| crystal | space group | case | observed | theory | remark | result |
|---|---|---|---|---|---|---|
| AuGaO₂ (gold gallium oxide) | P6₃/mmc | - | - | PBE | - | elastic constant C44 28.75 GPa; Hill-averaged Poisson ratio 0.340; polycrystalline longitudinal sound velocity 4.761 km s⁻¹; polycrystalline shear wave velocity 2.343 km s⁻¹; elastic Debye temperature θD 337.0 K |
| B₄NPAs₂ | P-42m | - | - | GFN1-xTB (tight binding) | - | elastic constant C44 175.1 GPa |
| intermetallic AgCu₂Al | R3m | - | - | MACE-MPA-0 (machine-learned potential) | - | elastic constant C44 33.56 GPa; Hill-averaged Poisson ratio 0.340; polycrystalline longitudinal sound velocity 4.454 km s⁻¹; polycrystalline shear wave velocity 2.192 km s⁻¹; elastic Debye temperature θD 300.7 K |
| BaSnO₂ (barium tin oxide) | P4/nmm | in the unit cell of PbSnO₂ | - | rev-vdW-DF2 | - | elastic constant C44 17.25 GPa |
| V₂WC₃ (vanadium tungsten carbide) | I4/mmm | - | - | MACE-MPA-0 (machine-learned potential) | - | elastic constant C44 108.6 GPa |
| Ta₂NbN₃ (tantalum niobium nitride) | P-6 | - | - | PET-OMAD-S (machine-learned potential) | - | elastic constant C44 194.3 GPa; Hill-averaged Poisson ratio 0.254; polycrystalline longitudinal sound velocity 6.453 km s⁻¹; polycrystalline shear wave velocity 3.708 km s⁻¹; elastic Debye temperature θD 546.7 K |
| intermetallic MnCo₄ | R-3m | - | - | MACE-MPA-0 (machine-learned potential) | - | elastic constant C44 74.18 GPa; Hill-averaged Poisson ratio 0.269; polycrystalline longitudinal sound velocity 5.548 km s⁻¹; polycrystalline shear wave velocity 3.119 km s⁻¹; elastic Debye temperature θD 466.9 K |
| ordered Ga₀.₅Al₀.₅Sb | R3m | - | Ga0.5Al0.5Sb (alloy, F-43m): Knoop hardness 335 kgf/mm² (polycrystal) | PET-OMat-S (machine-learned potential) | - | elastic constant C44 25.65 GPa; Hill-averaged Poisson ratio 0.248; theoretical Vickers hardness (Hv, empirical model) 4.387 GPa; polycrystalline longitudinal sound velocity 4.301 km s⁻¹; polycrystalline shear wave velocity 2.490 km s⁻¹; elastic Debye temperature θD 264.4 K |
| Cs₆AuCuO₂ (cesium gold copper oxide) | P-6m2 | - | - | MACE-MPA-0 (machine-learned potential) | - | elastic constant C44 4.98 GPa; Hill-averaged Poisson ratio 0.267; polycrystalline longitudinal sound velocity 2.123 km s⁻¹; polycrystalline shear wave velocity 1.197 km s⁻¹; elastic Debye temperature θD 116.5 K |
| Ag3Cu3Al2 | R-3m | - | - | PET-OMat-S (machine-learned potential) | - | elastic constant C44 22.54 GPa |
| PbZnTe₂ (lead zinc telluride) | R-3m | - | - | PET-OMAD-S (machine-learned potential) | - | elastic constant C44 21.31 GPa; Hill-averaged Poisson ratio 0.339; polycrystalline longitudinal sound velocity 3.031 km s⁻¹; polycrystalline shear wave velocity 1.496 km s⁻¹; elastic Debye temperature θD 165.6 K |
| antimony(III) sulfide (Sb₂S₃) | R-3m | - | - | SevenNet-l3i5+D3(BJ) (machine-learned potential) | - | elastic constant C44 32.51 GPa; Hill-averaged Poisson ratio 0.312 |
| Ga₂AlSb₃ (gallium aluminum antimonide) | P3m1 | - | - | PET-OMat-S (machine-learned potential) | - | elastic constant C44 25.85 GPa |
| GaAl₅N₃P₃ | P3m1 | - | - | r2SCAN | - | elastic constant C44 60.02 GPa; Hill-averaged Poisson ratio 0.266; theoretical Vickers hardness (Hv, empirical model) 10.26 GPa; polycrystalline longitudinal sound velocity 8.234 km s⁻¹; polycrystalline shear wave velocity 4.651 km s⁻¹; elastic Debye temperature θD 625.0 K |
| Hf4S4SeTe3 | R3m | - | - | PET-MAD-S 1.6 (machine-learned potential) | - | elastic constant C44 20.77 GPa; Hill-averaged Poisson ratio 0.247; polycrystalline longitudinal sound velocity 3.290 km s⁻¹; polycrystalline shear wave velocity 1.906 km s⁻¹; elastic Debye temperature θD 209.8 K |
| KLiSnN₂ (potassium lithium tin nitride) | P-4m2 | - | - | PET-OMat-S (machine-learned potential) | - | elastic constant C44 6.10 GPa; Hill-averaged Poisson ratio 0.320 |
| HfPtSi (hafnium platinum silicide) | F-43m | - | - | PBEsol | - | elastic constant C44 86.64 GPa |
| CaZn₅O₆ (calcium zinc oxide) | P3m1 | - | - | MACE-MPA-0 (machine-learned potential) | doubtful: the cell is unstable against strain in DFT | elastic constant C44 3.43 GPa; Hill-averaged Poisson ratio 0.433 |
| silver cobalt oxide (AgCoO₂) | R-3m | in the unit cell of NaCoO₂ | - | revPBE | - | elastic constant C44 21.02 GPa; Hill-averaged Poisson ratio 0.422 |
| Na2ZrWS4 | P-6m2 | - | - | PET-OMAD-S (machine-learned potential) | - | elastic constant C44 32.71 GPa; Hill-averaged Poisson ratio 0.275; polycrystalline longitudinal sound velocity 4.744 km s⁻¹; polycrystalline shear wave velocity 2.644 km s⁻¹; elastic Debye temperature θD 333.6 K |
| copper (Cu) | - | - | C44 75 GPa (from elastic measurements) | PBEsol | - | elastic constant C44 91.83 GPa |
| Sr₂TiN₂Cl₂ | I4/mmm | - | - | SevenNet-0 (machine-learned potential) | - | elastic constant C44 21.67 GPa; Hill-averaged Poisson ratio 0.229; polycrystalline longitudinal sound velocity 4.817 km s⁻¹; polycrystalline shear wave velocity 2.857 km s⁻¹; elastic Debye temperature θD 356.4 K |
| WC-type niobium mononitride | P-6m2 | - | - | PET-OMAD-S (machine-learned potential) | - | elastic constant C44 182.3 GPa |
| Sc2Li2Sn | P4/mbm | - | - | PET-OMat-S (machine-learned potential) | - | elastic constant C44 25.65 GPa; Hill-averaged Poisson ratio 0.339; polycrystalline longitudinal sound velocity 4.335 km s⁻¹; polycrystalline shear wave velocity 2.138 km s⁻¹; elastic Debye temperature θD 262.5 K |
| Hf₄AlN₃ (hafnium aluminum nitride) | P6₃/mmc | - | - | PET-OMat-S (machine-learned potential) | - | elastic constant C44 128.6 GPa; Hill-averaged Poisson ratio 0.242; polycrystalline longitudinal sound velocity 5.415 km s⁻¹; polycrystalline shear wave velocity 3.160 km s⁻¹; elastic Debye temperature θD 435.5 K |
| intermetallic WRu₂Al | Fm-3m | - | - | r2SCAN+rVV10 | - | elastic constant C44 132.2 GPa; Hill-averaged Poisson ratio 0.429 |
| intermetallic AuLiGa | F-43m | in the unit cell of AuZnGa | - | LDA | - | elastic constant C44 1.43 GPa; Hill-averaged Poisson ratio 0.486; polycrystalline longitudinal sound velocity 2.960 km s⁻¹; polycrystalline shear wave velocity 0.487 km s⁻¹; elastic Debye temperature θD 63.49 K |
| intermetallic Ir₂NiCu | I4/mmm | - | - | MACE-MPA-0 (machine-learned potential) | - | elastic constant C44 141.8 GPa; Hill-averaged Poisson ratio 0.331; polycrystalline longitudinal sound velocity 4.864 km s⁻¹; polycrystalline shear wave velocity 2.444 km s⁻¹; elastic Debye temperature θD 347.0 K |
| Mg₃NH₃ | Pm-3m | - | - | PBEsol | - | elastic constant C44 74.52 GPa |
| ordered Ga₀.₅Al₀.₅P | P-4m2 | - | - | PET-OMAD-S+D3(BJ) (machine-learned potential) | - | elastic constant C44 57.21 GPa |
| Hf₄CAs₄ | I4/mmm | - | - | PET-OMat-S (machine-learned potential) | - | elastic constant C44 2.43 GPa |
| beta-brass (CuZn) | Pm-3m | - | C44 82 GPa (B2, single crystal, 298 K), Poisson's ratio 0.356 (298 K, adiabatic, Hill average of single-crystal elastic constants, ultrasonic) | PBEsol | - | elastic constant C44 97.53 GPa; Hill-averaged Poisson ratio 0.387 |